Simulation summary

Mg3CdO4 [Pm-3m], -1.5% biaxial strain in the (111) plane, other dimensions held by AM05 -> elastic strain energy 6.089 meV atom⁻¹, mean biaxial stress (tension positive) -5.920 GPa
CaMnB3O7 [Cmme, no. 67] by PBE+U -> mean atomic volume 9.2 Å³ per atom
CdI2-type HfSe2 by GW (G0W0 from PBE) -> computed energy gap 0.93 eV; vs experiment: band gap = 1.13 eV (n-type)
Rb2TaCl6 [Fm-3m, no. 225] by r2SCAN -> E_form -1.90 eV per atom; vs experiment: Rb2TaCl6 (phase not stated): formation enthalpy = -1669 kJ/mol (single crystal, 298 K)
HfLu [P-6m2, no. 187], fixed HfZr cell by revPBE -> DOS within ~0.2 eV of EF 1.207 states/eV per atom, mean Fermi velocity ⟨vF⟩ 2.900 10⁵ m/s
ordered Mg0.5Zn0.5Se [P3m1, no. 156], ε_[11-20] = +2.25%, uniaxial by PBE (remark: without LO-TO splitting) -> highest Γ-point phonon frequency 281 1/cm
NbRu2 [Fd-3m, no. 227] by PBE -> DOS within ~0.2 eV of EF 1.209 states/eV per atom
ordered Sn0.5Ge0.5O2 [P321, no. 150], at 1 gigapascals by r2SCAN -> mean atomic volume 19.9 Å³ per atom
CdZn2O3 [Cmc2_1, no. 36] by PBE -> mass per unit volume 5.843 g/cc, nearest-neighbor distance averaged over all atoms 2.034 Å, a 3.380 Å, unit cell dimension b 17.83 Å, c 5.493 Å, average of the 4 shortest interatomic distances from the Cd site 2.225 Å
Ti2MnFe [P4/mmm, no. 123], biaxial ε∥ = +1.5%, (001) plane by CHGNet 0.3.0 (machine-learned potential) -> mean atomic volume 13.2 Å³ per atom
Mg2TiGeO6 [R3, no. 146], biaxial ε∥ = +0.5%, (0001) plane by PBEsol -> electron effective mass 1.33 m_e
BeSc2P2S [P-6m2, no. 187], at 1.5 gigapascals by PBE0 -> computed direct band gap 2.619 eV